Simulation summary

compound & method & remark & formation energy w.r.t. Al(s) + CH$_{4}$(g) + HI(g) + H$_{2}$(g) [eV] \\
\hline
Al(C$_{2}$H$_{5}$)$_{3}$I on Al-terminated Al$_{3}$Ta(110) & RPBE//rev-vdW-DF2 & the same calculation in rev-vdW-DF2 missed its lab check & 3.55 \\